DFT results

## AmO6U2 (P2)
r²SCAN+U shifted to the HSE06 gap results
n (λ = 589 nm, E nearly ⊥ bc): 1.87
refractive index n_b at 589 nm: 2.27
index of refraction at 589 nm for light polarized 5° from the c-axis: 2.39

## C14H10N2O5Zn (P2/c)
r²SCAN+rVV10 shifted to the HSE06 gap results
c-axis refractive index at 589 nm: 1.59
refractive index n_b at 589 nm: 1.98
n(589 nm) for E ⊥ bc: 2.32

## CaV3O5 (P21/m)
r²SCAN+U shifted to the HSE06 gap results
index of refraction at 589 nm for light polarized 24° from the c-axis: 0.56
refractive index n_b at 589 nm: 1.56
refractive index for 589 nm light polarised at an angle of 40° to the a-axis: 2.27

## V9Se8 (P1)
r²SCAN shifted to the HSE06 gap results
refractive index for 589 nm light polarised at an angle of 12° to the b-axis: 3.79
refractive index for 589 nm light polarised at an angle of 24° to the a-axis: 3.77
index of refraction at 589 nm for light polarized 45° from the c-axis: 4.03

## AgAlSiS4 (I-4)
r²SCAN shifted to the HSE06 gap results
refractive index at 589 nm (E ⊥ c): 2.32
c-axis refractive index at 589 nm: 2.27

## NbO6PbV (P3)
r²SCAN shifted to the HSE06 gap results
refractive index at 589 nm (E ⊥ c): 2.52
c-axis refractive index at 589 nm: 2.30

## AgBi3S5 (C2/m)
r²SCAN shifted to the HSE06 gap + SOC results
n (λ = 589 nm, E nearly ⊥ ab): 4.00
refractive index for 589 nm light polarised at an angle of 9° to the a-axis: 4.43
refractive index n_b at 589 nm: 4.99

## C2Cl3Cs2NO5Ru (P-1)
r²SCAN shifted to the HSE06 gap results
index of refraction at 589 nm for light polarized 43° from the c-axis: 1.72
n (λ = 589 nm, E nearly ⊥ bc): 1.75
refractive index for 589 nm light polarised at an angle of 41° to the b-axis: 2.07

## Na3Cr(BO3)(PO4) (P21/m)
r²SCAN+U shifted to the HSE06 gap results
refractive index n_b at 589 nm: 1.61
n (λ = 589 nm, E nearly ⊥ bc): 1.63
index of refraction at 589 nm for light polarized 7° from the c-axis: 1.71

## MnO6Sr2Ta (I4/mmm)
r²SCAN+U shifted to the HSE06 gap results
refractive index at 589 nm (E ⊥ c): 2.17
c-axis refractive index at 589 nm: 2.01

## CsPaB2O6 (Pmn21)
r²SCAN shifted to the HSE06 gap results
n_a(589 nm): 1.68
refractive index n_b at 589 nm: 1.71
c-axis refractive index at 589 nm: 1.71

## BaHf15O31 (P1)
r²SCAN shifted to the HSE06 gap results
refractive index for 589 nm light polarised at an angle of 35° to the a-axis: 2.11
n (λ = 589 nm, E nearly ⊥ ab): 2.12
refractive index for 589 nm light polarised at an angle of 38° to the b-axis: 2.16

## BaO4Te (Pbcn)
r²SCAN shifted to the HSE06 gap results
n_a(589 nm): 1.79
refractive index n_b at 589 nm: 1.82
c-axis refractive index at 589 nm: 1.80

## Mg3O6Te (R-3)
r²SCAN shifted to the HSE06 gap results
refractive index at 589 nm (E ⊥ c): 1.77
c-axis refractive index at 589 nm: 1.76

## C11H10AuCl4N (P-1)
r²SCAN+rVV10 shifted to the HSE06 gap results
index of refraction at 589 nm for light polarized 33° from the c-axis: 1.64
refractive index for 589 nm light polarised at an angle of 42° to the b-axis: 2.21
refractive index for 589 nm light polarised at an angle of 43° to the a-axis: 2.34

## Cs3Dy2NdTe6 (C2/m)
r²SCAN+rVV10 shifted to the HSE06 gap results
n(589 nm, E ⊥ ab): 2.62
refractive index n_b at 589 nm: 2.85
n_a(589 nm): 2.85

## Ba2O6PuRb3 (C2/m)
r²SCAN shifted to the HSE06 gap results
n(589 nm, E ⊥ ab): 1.83
refractive index for 589 nm light polarised at an angle of 4° to the a-axis: 1.88
refractive index for 589 nm light polarised at an angle of 3° to the b-axis: 1.88

## La2MgO4 (Cmce)
r²SCAN shifted to the HSE06 gap results
n_a(589 nm): 2.02
refractive index n_b at 589 nm: 2.12
c-axis refractive index at 589 nm: 2.06

## Cs2PbBr3F (Immm)
r²SCAN shifted to the HSE06 gap + SOC results
n_a(589 nm): 1.78
refractive index n_b at 589 nm: 2.20
c-axis refractive index at 589 nm: 1.95

## Cs2SnBr4Cl2 (C2/m)
r²SCAN+rVV10 shifted to the HSE06 gap results
index of refraction at 589 nm for light polarized 35° from the c-axis: 1.86
refractive index for 589 nm light polarised at an angle of 34° to the a-axis: 1.91
refractive index n_b at 589 nm: 1.95

## Br4Cs2I2Np (I4/mmm)
r²SCAN+rVV10 shifted to the HSE06 gap results
refractive index at 589 nm (E ⊥ c): 1.93
c-axis refractive index at 589 nm: 2.01

## Br4Cl2Cs2Se (I4/mmm)
r²SCAN+rVV10 shifted to the HSE06 gap results
refractive index at 589 nm (E ⊥ c): 2.54
c-axis refractive index at 589 nm: 2.21

## BaIn6O12Sr2 (P-6)
r²SCAN shifted to the HSE06 gap results
refractive index at 589 nm (E ⊥ c): 2.03
c-axis refractive index at 589 nm: 2.06

## Cl8Li2SnU (P-1)
r²SCAN+U shifted to the HSE06 gap results
refractive index for 589 nm light polarised at an angle of 32° to the b-axis: 1.77
refractive index for 589 nm light polarised at an angle of 37° to the a-axis: 1.85
index of refraction at 589 nm for light polarized 4° from the c-axis: 1.89

## AgBSe2 (Pna21)
r²SCAN shifted to the HSE06 gap results
n_a(589 nm): 2.93
refractive index n_b at 589 nm: 2.94
c-axis refractive index at 589 nm: 2.99

## C10H13NaO9 (P-1)
r²SCAN+rVV10 shifted to the HSE06 gap results
refractive index for 589 nm light polarised at an angle of 50° to the a-axis: 1.49
refractive index for 589 nm light polarised at an angle of 36° to the b-axis: 1.64
index of refraction at 589 nm for light polarized 31° from the c-axis: 1.70

## C16H24CdN8O8 (P-1)
r²SCAN+rVV10 shifted to the HSE06 gap results
refractive index for 589 nm light polarised at an angle of 41° to the b-axis: 1.50
refractive index for 589 nm light polarised at an angle of 59° to the b-axis: 1.77
refractive index for 589 nm light polarised at an angle of 34° to the a-axis: 2.00

## C4H10NO5P (P-1)
r²SCAN+rVV10 shifted to the HSE06 gap results
refractive index for 589 nm light polarised at an angle of 29° to the b-axis: 1.52
index of refraction at 589 nm for light polarized 31° from the c-axis: 1.57
refractive index for 589 nm light polarised at an angle of 42° to the a-axis: 1.62

## F4NaO2Re (P-42_1m)
r²SCAN+rVV10 shifted to the HSE06 gap results
refractive index at 589 nm (E ⊥ c): 1.76
c-axis refractive index at 589 nm: 1.73

## F6Li2Rh (P4_2/mnm)
r²SCAN shifted to the HSE06 gap results
refractive index at 589 nm (E ⊥ c): 1.78
c-axis refractive index at 589 nm: 1.87

## Mn2O7PV (Cm)
r²SCAN+U shifted to the HSE06 gap results
refractive index for 589 nm light polarised at an angle of 6° to the a-axis: 2.06
refractive index n_b at 589 nm: 2.28
n (λ = 589 nm, E nearly ⊥ ab): 2.29

## RuTe4W2 (P1)
r²SCAN+rVV10 shifted to the HSE06 gap results
index of refraction at 589 nm for light polarized 40° from the c-axis: 3.74
refractive index for 589 nm light polarised at an angle of 37° to the a-axis: 4.02
index of refraction at 589 nm for light polarized 50° from the c-axis: 4.22